Simulation summary

Calculations on perovskite copper(II) selenite in Pnma, no. 62 with r2SCAN yield an opposite-spin valence band edge below the VBM of 0.19 eV and a spin splitting between the conduction band edges of 3.17 eV.